DFT results

crystal	symmetry	case	functional	remark	result
bare W(110) surface	-	reaction FC6H4NH2 → C6H5FN* + H* (by C-H scission), 1.13 nm² cell, gas at 10 Pa	transition-state theory on rev-vdW-DF2//r2SCAN+rVV10	this method missed its lab check on sticking probabilities; assumes that the H is carried off; with estimated vibrations	log10 of the site-normalised net rate (s⁻¹) at 150 °C, parallel reactions not considered 4.2; log10 of the site-normalised net rate (s⁻¹) at 250 °C, parallel reactions not considered 4.3; log10 of the site-normalised net rate (s⁻¹) at 350 °C, parallel reactions not considered 4.3; log10 of the site-normalised net rate (s⁻¹) at 450 °C, parallel reactions not considered 4.3
Heusler LuAu2In	-	r2SCAN structure	r2SCAN + spin-orbit coupling + Boltzmann transport with a constant relaxation time	the same calculation in r2SCAN missed its lab check on Hall coefficients for a constant mean free path; the mean Hall coefficient's sign depends on the scattering that is assumed	ordinary low-field Hall coefficient R_H at 295 K (negative for electrons) -0.989 ×10⁻¹⁰ m³/C
wurtzite-type AlN with scandium substituted on 8.33% of the cation sites	-	(0001) film at -3% biaxial strain, one quasi-random Al44Sc4N48 cell, single domain	DFT-r2SCAN	not checked against measurements	C11 427 GPa; C12 181 GPa; C13 122 GPa; C33 417 GPa; C44 100 GPa
monoclinic HfO2	-	hafnium-site cobalt, charge -2, spin 3/2, about C1 symmetry, nucleus: Co with 6 O at 2.06 to 2.29 Å, part of the defect and with the most spin	r2SCAN on HSE06 geometries	-	net unpaired spin inside the atomic Voronoi polyhedron 2.705 electrons
4H-SiC	-	carbon-site chlorine, 4H polytype, charge -1, Cs symmetry, atom: the defect's Cl, with 4 Si as neighbours	DFT-r2SCAN	-	highest local vibrational mode (LVM) frequency with only this atom allowed to move 303 cm^-1; middle principal Einstein frequency of the atom with the rest of the lattice held fixed 294 cm^-1; lowest principal Einstein frequency of the atom with the rest of the lattice held fixed 235 cm^-1
α-Ti	P63/mmc	tin-vacancy complex, in the lowest form on its migration path	DFT-r2SCAN	a rival form or path lies close; the same calculation in PBEsol missed its lab check	algebraically smallest eigenvalue of P_ij, the elastic dipole tensor (positive if the crystal expands) -3.4 eV; intermediate eigenvalue of the elastic dipole tensor (positive for lattice expansion) -1.8 eV; largest eigenvalue of the defect force-dipole tensor (positive when the defect expands the lattice) -1.5 eV
formation of WH(SiH3)(CO)5 from W(CO)5 and SiH4 by gas-phase oxidative addition	-	-	ωB97X-D3(BJ)	the bond is only partly broken in the product	r(Si···H) in the product (cleaved bond) 1.66 Å; product Mayer bond order for the broken silicon–hydrogen bond 0.47; length of the newly formed W–Si bond in the product 2.68 Å; Mayer bond order of the product's new tungsten–silicon bond 0.50; length of the newly formed W–H bond in the product 1.81 Å; Mayer bond order of the product's new tungsten–hydrogen bond 0.42
STHs (O-O peroxide defect, q = +2) in a-In-Ga-O (In/Ga = 1/2)	-	on atoms within a few Å of an O site at the top of the valence band, originally bonded to Ga at 1.80 Å, In at 2.13 Å, In at 2.20 Å	DFT-r2SCAN	a learned potential made the glass; not checked against measurements, and a related check on crystals missed; a single hole may be bound too weakly; one site in one model	correlation energy U including structural relaxation -0.32 eV
an N dangling bond (backed by two Si) near the interface of Si3N4 on the polar faces of GaN	-	2.7 Å into the amorphous Si3N4 from interface 1, the Ga face, (0001), of GaN against Si3N4, total charge 0, reaction: N-H + H′2 → N-H′ + HH′	RPBE	one path at one site in one model; the bonds that change differ from those named; not checked against measurements	reaction energy (negative = exothermic) -1.11 eV
tetragonal (P4mm) BaTiO3(001) sandwiched between RuO2-terminated SrRuO3(001) electrodes under short-circuit conditions	-	13 cation planes thick, ending in BaO, cubic perovskite SrRuO3 strained to fit the film, abrupt single-domain model	RPBE on r2SCAN+rVV10 geometries	not checked against measurements; sensitive to spin; a band edge may be pinned at the Fermi level	out-of-plane electric field E_film (negative if opposed to the polarization P) -2.2 MV/cm
AlCl3F adsorbed on Al-terminated RuAl(100)	-	-	r2SCAN+rVV10//rev-vdW-DF2	the same calculation in rev-vdW-DF2 missed its lab check	reaction energy to form it from solid aluminum and gaseous HCl, HF and H2 -8.36 eV
threefold-coordinated Si atom bonded to two Si and one O, close to the Al2O3/Si(001) interface	-	0.6 Å into the Si from interface 1, the upper (001) face of Si against Al2O3, total charge 0, reaction: Si-H + H2O → Si-OH + H2	RPBE	one path at one site in one model; not checked against measurements	initial-state energy relative to the isolated neutral passivated site and gas-phase H2O 0.51 eV; relative energy of the transition structure (zero: neutral passivated defect alone + gaseous H2O) 1.73 eV; E_final − [E(isolated neutral passivated site) + E(H2O, gas)] 0.53 eV